Computed values

## Pd<sub>4</sub>P [I4<sub>1</sub>/a, #88], (001) face, 5.6 Å thick film
HSE06 hybrid DFT results
remark: doubtful: it includes the strain energy of another functional's geometry
surface energy γ: 1.40 J/m^2

## Al<sub>3</sub>Cu<sub>2</sub>Ba [P6/mmm, #191], neutral Cu vacancy, cell size N<sub>atoms</sub> = 36
HSE06 hybrid DFT results
D(E) averaged from about 0.4 eV below to about 0.4 eV above E<sub>F</sub>: 0.323 states/eV per atom

## YSc2ZrSb2 [I4mm]
r2SCAN meta-GGA results
V/N: 24.0 Å³ per atom

## CoRh<sub>5</sub>La<sub>8</sub> [I-4, #82], substitutional Ag on the Rh site (site 1 of 2), sublattice concentration 1/10
r2SCAN meta-GGA results
a: 8.992 Å
c lattice constant: 8.999 Å
average distance from the dopant site to its 4 nearest neighbors: 3.019 Å
per-atom volume change ΔV/V<sub>0</sub>: 1.510 %

## Mg<sub>2</sub>GeO<sub>4</sub> [Fd-3m, #227]
HISS results
calculated largest E<sub>g</sub> near the Fermi energy: 6.380 eV
calculated occupied-unoccupied gap: 6.380 eV
measured: Mg2GeO4 (spinel, Fd-3m): optical gap = 5.1 eV (film, spectroscopic ellipsometry)

## Mo<sub>2</sub>WTaSe<sub>8</sub> [P-6m2, #187]
rev-vdW-DF2 results
D(E) averaged from about 0.4 eV below to about 0.4 eV above E<sub>F</sub>: 0.231 states/eV per atom

## Rb2Cu2ZrS4 [C2/m], (010) surface, 3.8 Å film
DFT (PBEsol) results
surface energy γ: 0.29 J/m^2

## Sr2Zn4InAl3 [P-4m2], neutral Zn vacancy (site 2 of 3), 30-atom cell, from the pure elements
r²SCAN+D3(BJ)-ATM results
remark: doubtful
formation energy: 1.48 eV